DFT-r2SCAN run on intermetallic Rh3Sn2Bi [P6/mmm, no. 191] finished: density = 10.49 g/cm³, energy above competing phases = 60 meV/atom, cohesive energy = 4.52 eV/atom, states at Fermi level = 0.42 per eV per atom